[r2SCAN+rVV10] ZnMe2 adsorbed on fluorinated bixbyite In2O3(111), with 10.1 F per nm², coverage 0.56 per nm², intact (remark: the gap nearly closes, so it's sensitive to the cell and method; one of several forms of this termination; at best metastable, as a reacted form is lower in r2SCAN+rVV10): shortest bond from adsorbate Zn to surface F = 1.91 Å, maximum change in Zn–C bond length upon adsorption = 0.192 Å, maximum change in C–H bond length upon adsorption = -0.010 Å